formula; space group; system; measured; functional; result
triclinic ZnAl2S2TeSe; P1, no. 1; cell parameters taken from ZnGa2S2TeSe; -; DFT (PBEsol); "strong-absorption edge at α = 10 × 10⁴ cm⁻¹ 2.997 eV; 589 nm reflectivity 24.71 %; RI at 589 nm 2.977; extinction coefficient k at 589 nm 0.005; RI at 193 nm 2.048; extinction coefficient k at 193 nm 2.288"
rhombohedral rubidium hexafluoroiridate(V); R-3m, no. 166; -; -; r2SCAN meta-GGA; "strong-absorption edge at α = 10 × 10⁴ cm⁻¹ 3.271 eV; extinction coefficient k at 589 nm 0.000"
ilmenite-type zinc metastannate; R-3, no. 148; shear strain of +0.75% between the [11-20] and [0001] directions; -; r2SCAN meta-GGA; "strong-absorption edge at α = 10 × 10⁴ cm⁻¹ 3.788 eV; 589 nm reflectivity 12.75 %; RI at 589 nm 2.111; extinction coefficient k at 589 nm 0.001; RI at 193 nm 2.141; extinction coefficient k at 193 nm 0.692"
tetragonal CsNaPo; P4/nmm, no. 129; -; -; r2SCAN meta-GGA; "strong-absorption edge at α = 10 × 10⁴ cm⁻¹ 3.018 eV; 589 nm reflectivity 18.65 %; RI at 589 nm 2.514; extinction coefficient k at 589 nm 0.116; RI at 193 nm 1.151; extinction coefficient k at 193 nm 1.332"
rhombohedral LiSc2NbO6; R3, no. 146; -; -; r2SCAN meta-GGA; "strong-absorption edge at α = 10 × 10⁴ cm⁻¹ 4.401 eV; 589 nm reflectivity 13.98 %; RI at 589 nm 2.194; extinction coefficient k at 589 nm 0.000; RI at 193 nm 2.378; extinction coefficient k at 193 nm 1.089"
LiCu3ZrTe4; P-43m; +2.4% shear strain between [001] and [110]; -; HSE03; "strong-absorption edge at α = 10 × 10⁴ cm⁻¹ 2.659 eV; 589 nm reflectivity 27.70 %; RI at 589 nm 3.222; extinction coefficient k at 589 nm 0.000; RI at 193 nm 1.852; extinction coefficient k at 193 nm 1.354"
GeCl3; R-3; at 3 GPa; -; PBEsol0; "strong-absorption edge at α = 10 × 10⁴ cm⁻¹ 5.713 eV; extinction coefficient k at 589 nm 0.000"
tetragonal cadmium diarsenide; I4122, no. 98; (110)-plane biaxial strain: +2%, cell clamped out of plane; -; r2SCAN+D3(BJ); "strong-absorption edge at α = 10 × 10⁴ cm⁻¹ 1.742 eV; 589 nm reflectivity 43.75 %; RI at 589 nm 4.644; extinction coefficient k at 589 nm 1.082; RI at 193 nm 1.233; extinction coefficient k at 193 nm 2.189"
hexagonal LaSeH; P-6m2, no. 187; cell parameters taken from LuSeH; -; SCAN; "strong-absorption edge at α = 10 × 10⁴ cm⁻¹ 3.481 eV; 589 nm reflectivity 26.32 %; RI at 589 nm 3.107; extinction coefficient k at 589 nm 0.000; RI at 193 nm 2.104; extinction coefficient k at 193 nm 2.317"
hexagonal silica; P6322, no. 182; ε_[11-20] = -0.8%, uniaxial; unstrained SiO2 (quartz, P3121): refractive index 1.553 (at 589.3 nm, 293 K); TASK; "strong-absorption edge at α = 10 × 10⁴ cm⁻¹ 10.83 eV; 589 nm reflectivity 2.412 %; RI at 589 nm 1.368; extinction coefficient k at 589 nm 0.000; RI at 193 nm 1.423; extinction coefficient k at 193 nm 0.000"
triclinic MgAs4O8; P-1, no. 2; -; -; r2SCANh; "strong-absorption edge at α = 10 × 10⁴ cm⁻¹ 3.830 eV; 589 nm reflectivity 12.55 %; RI at 589 nm 2.097; extinction coefficient k at 589 nm 0.000; RI at 193 nm 2.255; extinction coefficient k at 193 nm 0.814"
Al7N3Sb2As2; P1; on the lattice of Ga7N3Sb2As2; -; DFT (PBEsol); "strong-absorption edge at α = 10 × 10⁴ cm⁻¹ 1.521 eV; 589 nm reflectivity 41.69 %; RI at 589 nm 4.282; extinction coefficient k at 589 nm 1.213; RI at 193 nm 1.502; extinction coefficient k at 193 nm 2.308"